First-principles data

formula & space group & system & method & remark & principal HFCC A(⁷³Ge), smallest in magnitude [MHz] & ⁷³Ge A-tensor principal component (second largest in magnitude) [MHz] & principal ⁷³Ge HFCC of greatest magnitude [MHz] \\
\hline
diamond-cubic Ge & Fd-3m & Ta on Ge's site, at the measured lattice, charge -1, spin 1, about Td symmetry, nucleus: Ge with 4 Ge at 2.44 to 2.45 Å, 4.03 Å from the atom with the most spin, mean of 12 alike & HSE06 & the isotropic part lacks core polarization & -10.6 & -10.6 & -11.4 \\
rutile GeO2 & P42/mnm & Zn on Ge's site, charge -1, spin 1/2, about D2h symmetry, nucleus: Ge with 6 O at 1.87 to 1.91 Å, 5.32 Å from the atom with the most spin, mean of 4 alike & HSE06 & the isotropic part lacks core polarization & 0.66 & 0.75 & 0.76 \\
zinc-blende SiGe & F-43m & Mn on Si's site, an ordered alloy, charge 0, spin 3/2, about C3v symmetry, nucleus: Ge with 3 Si at 2.38 Å and 1 Mn at 2.45 Å, 2.45 Å from the atom with the most spin & HSE06 & may be spin-contaminated; sensitive to the k-mesh; rough, as it's sensitive to the k-mesh; the isotropic part lacks core polarization & 5.44 & 5.44 & 5.48 \\
wurtzite AlN & P63mc & Ge on Al's site next to Mg on Al's site, charge +1, spin 1/2, about Cs symmetry, nucleus: Ge with 4 N at 1.85 to 1.88 Å, part of the defect, 4.95 Å from the atom with the most spin & HSE06 & the isotropic part lacks core polarization & 0.15 & 0.49 & 0.51 \\
monoclinic ZrO$_{2}$ & P2$_{1}$/c & Ge-on-Zr substitution complexed with a Ti-on-Zr substitution (Ge$_{Zr}$–Ti$_{Zr}$), charge +1, spin 1/2, about C1 symmetry, nucleus: Ge with 5 O at 1.86 to 1.97 Å, part of the defect, 2.82 Å from the atom with the most spin & HSE06 & a lower, rearranged state exists; the isotropic part lacks core polarization & 4.15 & 4.23 & 4.64 \\